First-principles data

Ge2Sb4SeTe7 (space group Cm), two-dimensional (2D) nanosheet, 1L by r2SCAN => calculated E_g (direct) 0.621 eV
B1 scandium mononitride, (110) slab, 9.6 Å thick film by RPBE => calculated E_g (direct) 0.855 eV; vs experiment: bulk ScN (rock-salt, Fm-3m): smallest direct gap 2.1 eV